First-principles data

* metal stack of fcc Ir(111), 4 atomic planes of hexagonal close-packed Ru(0001), and fcc Ir(111), stacked bottom to top, max. strain 0.4%, parallel close-packed directions, aligned electrodes: PBEsol (remark: the same calculation in r2SCAN missed its lab check; an idealized interface) thermodynamic work of adhesion, Ru/upper Ir interface 5.84 J/m²
* Ir (fcc)/TaSi2 (C40) interface in the (111)/(0001) orientation, bottom-to-top order, commensurate at 3:1 surface unit cells, ≤0.7% strain, close-packed directions aligned: PBEsol (remark: the same calculation in r2SCAN missed its lab check; an idealized interface) work of adhesion between bottom Ir and top TaSi2 5.57 J/m²
* bcc Mo/CsCl-type OsSi interface with contact planes Mo(110)//OsSi(110), bottom layer named first, 11:6 surface-cell coincidence, residual strain ≤ 1.4%, close-packed rows at 9° to those of the preceding crystal: PBEsol (remark: the same calculation in r2SCAN missed its lab check; an idealized interface) work of adhesion between bottom Mo and top OsSi 4.38 J/m²
* fcc Rh(111)/TaN(001)/fcc Rh(111) junction with 4 atomic layers of rock-salt TaN, lowest layer named first, shared in-plane supercell holding 15:10:15 surface cells, peak strain 2.2%, angle between close-packed rows across the lower interface 4°, across the upper 4°, metal on the two sides in twinned orientations: RPBE (remark: the same calculation in r2SCAN missed its lab check; an idealized interface) adhesion strength as work of adhesion, TaN to overlying Rh 3.19 J/m²
* the fcc Cu(111) / 7 atomic planes of bcc Mo(110) / fcc Cu(111) junction, listed from the bottom up, matched at 10:8:10 surface cells, strained by up to 1.1%, each crystal's close-packed rows turned from the last one's by 6° then 6°, the two leads aligned: RPBE (remark: the same calculation in r2SCAN missed its lab check; an idealized interface) thermodynamic work of adhesion, Mo/upper Cu interface 2.84 J/m²
* N-terminated rock-salt TaN(111) / CsCl-type RuAl(110) junction, bottom layer named first, 12:8 surface-cell coincidence, residual strain ≤ 2.2%, close-packed rows at 8° to those of the preceding crystal: PBEsol (remark: the same calculation in r2SCAN missed its lab check; an idealized interface) interfacial work of adhesion between the TaN underlayer and the RuAl overlayer 2.10 J/m²
* coincidence interface of C54 TiSi2(001) with bcc Ta(110), matched at 6:15 surface cells, rotated by 10.7°, Ta strained by 1.6% and 0.2%, with a the shortest axis and c the longest: PBEsol (remark: the same calculation in r2SCAN missed its lab check; an idealized interface) adhesion energy 4.06 J/m², work of separation W_sep without interfacial atom transfer 4.10 J/m²
* hcp Ru(0001) / 3 atomic planes of N-terminated rock-salt TiN(111) / CsCl-type RuAl(110) junction, written from the bottom layer up, lattice-matched with 12:10:6 surface cells, strains up to 3.8%, close-packed rows misoriented by 27° at the lower interface and 21° at the upper: PBEsol (remark: the same calculation in r2SCAN missed its lab check; an idealized interface) Dupré work of adhesion WA between TiN and the Ru beneath it 4.23 J/m², interfacial work of adhesion, TiN to upper RuAl 3.74 J/m²
* face-centred cubic Cu(111) contact with a 15-atomic-layer rocksalt-structure TaN(111) interlayer, Ta-terminated, lowest layer named first, shared in-plane supercell holding 13:9:13 surface cells, peak strain 1.5%, angle between close-packed rows across the lower interface 14°, across the upper 14°, metal on the two sides in twinned orientations: RPBE (remark: the same calculation in r2SCAN missed its lab check; an idealized interface) adhesion strength as work of adhesion, TaN to overlying Cu 3.33 J/m²
* the bcc W(110) / 2 atomic planes of rock-salt TiN(001) / bcc W(110) junction, listed from the bottom up, matched at 15:12:15 surface cells, strained by up to 2.2%, each crystal's close-packed rows turned from the last one's by 8° then 8°: PBEsol (remark: the same calculation in r2SCAN missed its lab check; an idealized interface) adhesion strength as work of adhesion, TiN to overlying W 2.42 J/m²
* fcc Cu(111)/TaC(001)/fcc Cu(111) junction with 4 atomic layers of rock-salt TaC, stack listed bottom to top, 9:5:9 surface unit cells, maximum strain 1.3%, twist between close-packed rows of successive crystals 16° then 16°, leads aligned: r2SCAN (remark: this method missed its lab check; an idealized interface) adhesion strength as work of adhesion, TaC to overlying Cu 1.88 J/m²
* C11b MoSi2(110) / 2 atomic planes of rock-salt TiN(001) / C11b MoSi2(110) junction, written from the bottom layer up, lattice-matched with 6:12:6 surface cells, strains up to 2.5%, close-packed rows misoriented by 3° at the lower interface and 3° at the upper: r2SCAN (remark: this method missed its lab check; an idealized interface) interfacial work of adhesion, TiN to upper MoSi2 1.27 J/m²
* bcc W/CsCl-type RuSi interface with contact planes W(110)//RuSi(110), bottom layer named first, 11:6 surface-cell coincidence, residual strain ≤ 2.1%, close-packed rows at 9° to those of the preceding crystal: r2SCAN (remark: this method missed its lab check; an idealized interface) work of adhesion between bottom W and top RuSi 4.06 J/m²
* bcc Mo/C49 ZrSi2 interface with Mo(110) ∥ ZrSi2(001) as the contact planes, bottom layer named first, 12:3 surface-cell coincidence, residual strain ≤ 1.9%, close-packed rows at 17° to those of the preceding crystal: r2SCAN (remark: this method missed its lab check; an idealized interface) work of adhesion between bottom Mo and top ZrSi2 3.53 J/m²
* the fcc Ag(111) / hcp Ru(0001) junction, listed from the bottom up, matched at 12:13 surface cells, strained by up to 1.6%, each crystal's close-packed rows turned from the last one's by 16°: PBEsol (remark: the same calculation in r2SCAN missed its lab check; an idealized interface) interfacial work of adhesion, Ru overlayer on Ag 2.69 J/m²
* the fcc Ir(111) / 4 atomic planes of hcp Re(0001) / fcc Ir(111) junction, listed from the bottom up, strained by up to 1%, close-packed rows parallel, the two leads aligned: r2SCAN (remark: this method missed its lab check; an idealized interface) thermodynamic work of adhesion, Re/upper Ir interface 6.12 J/m²